Computed values

formula & space group & system & functional & remark & result \\
\hline
cubic ZnSe & #216 & substitutional As on the Se site at the (111) intrinsic stacking fault, defect charge of -1 & DFT (r2SCAN) & not checked against measurements & dopant segregation energy at the site closest to the fault plane, taken from the side of the polar fault with the lower dopant energy, negative values meaning segregation is favored 0.024 eV; dopant segregation energy at the most favorable site near the fault, taken from the side of the polar fault with the lower dopant energy, negative values meaning segregation is favored 0.005 eV \\
Si$_{3}$N$_{4}$ on polar-face Al$_{0.25}$Ga$_{0.75}$N & - & N atom (bonded to 1 Al at 1.89 Å and 3 Ga at 1.95 to 1.96 Å; 5.9 Å into the Al0.25Ga0.75N from the interface at the N face (000-1) of Al0.25Ga0.75N) in a stack & hybrid DFT (HSE06) & one small model of the interface & net charge on N from ground-state IAO population analysis -0.91 e \\
gas-phase oxidative addition WCp2 + CH3OH → WH(CH3O)Cp2 & - & - & PW6B95-D3(BJ)//ωB97X-D3(BJ) & the same calculation in ωB97M-V missed its lab check on activation energies; strong spin-orbit coupling is left out & singlet TS enthalpy relative to isolated reactants (T = 298 K) 7.7 kJ/mol \\
gas-phase reaction AlH3(NMe3) + HF → AlH2F(NMe3) + H2 & - & - & transition-state theory on r2SCAN-D4//PBE0-D3(BJ) & not checked against measurements; the reactants first form a complex; the barrier from the reactants' complex may be much higher & decadic logarithm of the rate per molecule (s⁻¹) at T = 200 °C with 100 Pa of the co-reactant 5.1; decadic logarithm of the rate per molecule (s⁻¹) at T = 300 °C with 100 Pa of the co-reactant 4.7; decadic logarithm of the rate per molecule (s⁻¹) at T = 400 °C with 100 Pa of the co-reactant 4.4 \\